Calculated properties

## single Mn atom adsorbed on 4H-SiC(0001) whose top-layer Si atoms each carry one H, including reactions with the surface
rev-vdW-DF2 results
remark: the same calculation in r2SCAN+rVV10 missed its lab check; it reacts with the surface, and a lower structure may well be missing
adatom binding energy E_b, free-atom reference (positive = bound): 0.76 eV